DFT results

We ran DD-RSH-CAM on tI16-B2CO and found that its calculated E_gap is 4.99 eV.
We ran DFT-PBEsol on Ag3F7Hf (space group R3m, No. 160) and found that its calculated E_gap is 1.20 eV.
When As2Sc3Te (space group P63/mmc, No. 194) is calculated with PET-OMat-S (machine-learned potential), the minimum optical phonon frequency ω_min at the Γ point (imaginary modes negative) is 56.82 cm-1.
We ran DFT-r2SCAN on Cu2ZnHfS4 (space group P-42m) and found that its calculated smallest direct gap is 1.404 eV.
We ran SevenNet-0 (machine-learned potential) on Co3Pd5 (space group Pmm2, No. 25) and found that its minimum optical phonon frequency ω_min at the Γ point (imaginary modes negative) is 54.30 cm-1.
When Ba2HfOS3 (space group Immm) (+0.5% biaxial strain in the (001) plane) is calculated with DFT-HSE06, the volume per atom is 24.1 Å³/atom.
We ran GFN1-xTB (tight binding) on PdPt7 (space group Fm-3m, No. 225) (at 12 GPa) and found that its volume per atom is 16.2 Å³/atom.
When Hf3Nb3Pt2 (space group Pmm2, No. 25) (-3% [010] uniaxial strain) is calculated with rev-vdW-DF2, the electronic DOS in a window of about ±0.2 eV centered on the Fermi energy is 0.643 states/eV per atom.